DFT results

## barium mercury tin phosphide (BaHgSnP2) (Cc), (010) slab
r2SCAN results
surface energy: 0.62 J/m2